{"compound": "α-Al2O3", "space_group": "R-3c", "system": "Rh on Al's site, charge -2, spin 1, about C3 symmetry, nucleus: O with 3 Al at 1.78 to 1.91 Å and 1 Rh at 2.27 Å, 2.27 Å from the atom with the most spin, mean of 3 alike", "method": "PBEsol on HSE06 geometries", "a_iso(¹⁷O) [MHz]": -33.6, "electron–nuclear dipolar coupling constant T for ¹⁷O (A∥ = A_iso + 2T) [MHz]": -6.21, "electric quadrupole interaction constant eQV_zz/h of O-17 [MHz]": 2.12, "Voronoi spin population of the atom [electrons]": 0.077}
{"compound": "gas-phase reaction NiBr2 + H2 → NiHBr + HBr", "method": "CCSD(T)//PBE0-D3(BJ)", "remark": "not checked against measurements; the saddle lies below the separated products; the program warned about an electronic state; a large T1 diagnostic; oxidative addition wasn't searched", "one-step enthalpic barrier at 298 K, measured from the isolated reactants [kJ mol⁻¹]": 124.8}
{"compound": "reaction Ir(hfac)(CO)2* → Ir(CO)2* + hfac* on Ir(211) precovered with 7.7 NH per nm²", "system": "1.82 nm² cell, hfac: hexafluoroacetylacetonate", "method": "rev-vdW-DF2", "remark": "this method missed its lab check on clean surfaces' barriers; an adsorbed state may be short-lived; it may split as it lands; the barrier may be far too high, as the path may not begin at the reactant's lowest pose; DFT didn't follow the whole path", "reaction barrier measured from the adsorbed reactant [eV]": 0.73}
{"compound": "1L Al2SSe2 (α-In2Se3 prototype, bottom→top S-Al-Se-Al-Se)", "system": "polar AbBaC form in the polar form's cell, polar form meaning the one with the fourfold metal on the bottom side", "method": "r2SCAN+rVV10", "remark": "not checked against measurements", "relative energy (polar phase set to zero) [meV per 5-atom cell]": -4.95}
{"compound": "α-cristobalite SiO2(101) with 4.9 Q³ silanols/nm²", "system": "C atom (bonded to 3 C and Ga; one of 3 alike) of intact adsorbed Ga(tBu)3, adsorbed at an areal density of 0.61/nm²", "method": "PBEsol ΔSCF on r2SCAN+rVV10 geometries", "remark": "its lab check passed, but had no case like this", "C 1s core ionization energy (relative to the vacuum level of the surface with no adsorbate, calibrated using one experimental peak) [eV]": 288.99}
{"compound": "pristine anatase TiO2(101)", "system": "Cl atom (bonded to Hf, and to Ti of the surface; one of 3 alike) of intact adsorbed HfCl4, adsorbed at an areal density of 0.86/nm²", "method": "r2SCAN ΔSCF on r2SCAN+rVV10 geometries", "remark": "its lab check passed, but had no case like this", "Cl 2p3/2 core ionization energy (relative to the vacuum level of the surface with no adsorbate, calibrated using one experimental peak) [eV]": 203.83}
{"compound": "non-crystalline In2O3", "system": "In atom (bonded to 6 O at 2.06 to 2.44 Å) (the lower in coupling of 2 such), melt-quench model no. 6, without defects", "method": "LAK on r2SCAN geometries", "remark": "such values missed their lab check, which had only other elements; a learned potential made the glass", "C_Q (e²qQ/h) of ¹¹⁵In [MHz]": -215}
{"compound": "C_Si substitutional defect near the SiO2-on-4H-SiC polar-face interfaces (model 3)", "system": "1.7 Å into the amorphous SiO2 from interface 1, the Si face, (0001), of 4H-SiC against SiO2, at a site bonded to 4 O, Fermi level at the VBM of 4H-SiC, against graphite and Si", "method": "DFT (r2SCAN)", "remark": "one site in one model; not checked against measurements", "defect formation energy E_f for q = 0 [eV]": 6.30, "defect formation energy E_f for q = -1 [eV]": 9.99, "defect formation energy E_f for q = -2 [eV]": 11.75}
{"compound": "H3O⁺-assisted hydrolysis of Si(OH)3–GeH3 (a cluster mimicking SiGe) at the Si–Ge bond in water", "system": "3 additional explicit H₂O, etchant at 1 mol L⁻¹, associative reaction path", "method": "LC-ωPBE-D3(BJ)/SMD//B3LYP-D4", "remark": "this method missed its lab check; in ωB97M-V/SMD it lies below a neighboring minimum, so is no barrier from that side; probably too high, as the hydronium must stay beside the bond", "Gibbs free energy of TS3 (3 H transfers) relative to the separated reactants at 25 °C [kJ mol⁻¹]": 112.1}
{"compound": "Al1 N1", "system": "hafnium-on-aluminum substitution paired with a calcium-on-aluminum substitution, charge +1, spin 1/2, about C1 symmetry, nucleus: Al with 4 N at 1.85 to 1.90 Å, 1.9 Å from the atom with the most spin, the lower in isotropic coupling's size of 2 such", "method": "r2SCAN on HSE06 geometries", "²⁷Al quadrupolar coupling constant [MHz]": 5.31, "Voronoi spin population of the atom [electrons]": -0.006}
{"compound": "O1 Zn1", "system": "gold-on-zinc substitution, defect charge +1, Au in a relaxed off-site position, scattering by free carriers excluded, 1e20 defects per cm³", "method": "r2SCAN + T-matrix and Boltzmann transport", "remark": "this method missed its lab check on dopants that give free carriers; the defect's scattering is probably a little low; the longest shear waves are probably too slow; sensitive to a small gap between the defect's levels", "mean phonon relaxation rate due to defect scattering at 0.5 THz [ns⁻¹]": 0.081, "mean phonon relaxation rate due to defect scattering at 1 THz [ns⁻¹]": 1.7}
{"compound": "O3* → O2* + O* on Rh(111) with 9.9 × 10¹⁴ O atoms/cm² present beforehand", "system": "slab area 1.01 × 10⁻¹⁴ cm² per cell", "method": "RPBE//rev-vdW-DF2", "remark": "the layer rearranges into a higher form than its reference, and a lower one may exist; the saddle has no imaginary mode on a rigid slab; the search may have missed a lower arrangement of the layer", "Ea,rev (from separately adsorbed products) [eV]": 1.38}
{"compound": "A-type La2O3", "system": "zirconium-on-lanthanum substitution paired with a hafnium-on-lanthanum substitution, charge +1, spin 1/2, about Cs symmetry, nucleus: O with 1 Zr at 2.07 Å and 3 La at 2.40 to 2.44 Å, 2.07 Å from the atom with the most spin, mean of 2 alike", "method": "hybrid DFT (HSE06)", "remark": "this charge is never the stable one", "principal component of A(¹⁷O) with the smallest absolute value [MHz]": 1.35, "¹⁷O HFC principal value Aii (second largest in magnitude) [MHz]": 1.69, "largest-magnitude principal value of the ¹⁷O hyperfine tensor [MHz]": -12.3, "core correction A1c to the ¹⁷O Fermi-contact hyperfine coupling [MHz]": 3.16}
{"compound": "4H-SiC", "system": "nitrogen-on-carbon substitution paired with a chlorine-on-carbon substitution, 4H polytype, charge +1, spin 1/2, on the hexagonal site of C and the hexagonal site of C, about C1 symmetry, nucleus: C with 4 Si at 1.87 to 1.90 Å, 4.41 Å from the atom with the most spin", "method": "PBEsol on HSE06 geometries", "isotropic HFCC for ¹³C [MHz]": 22.4, "dipolar part of the ¹³C hyperfine interaction, (A∥ − A_iso)/2 [MHz]": 1.29, "Voronoi spin population of the atom [electrons]": 0.014}
{"compound": "aqueous Ge-Si oxidation by CH3CO3H (SiGe cluster model: Ge(OH)2F-SiH3)", "system": "with 3 extra water molecules treated explicitly, 1 mol L⁻¹ etchant, oxidation via a multistep mechanism", "method": "ωB97M-V/C-PCM//B3LYP-D4", "remark": "this method missed its lab check; ωB97M-V's barriers for Ge and SiGe are far above those from measured etch rates", "Gibbs energy of activation at 25 °C taken as the largest increase from the reactants or any preceding minimum [kJ mol⁻¹]": 67.7, "log₁₀(k_TST/s⁻¹) per bond (25 °C, [etchant] = 1 M)": 0.9}
{"compound": "the reaction Ni(EtCp)2* → Ni(cyclo[C(CHCH3)CHCHCHCH])(EtCp)* + H* on Ni/Si-terminated NiSi(111) precovered with 1.3 (EtCp) per nm²", "system": "1.54 nm² cell", "method": "RPBE//rev-vdW-DF2", "reaction barrier measured from the adsorbed reactant [eV]": 0.76, "Ea,rev (from separately adsorbed products) [eV]": 0.91}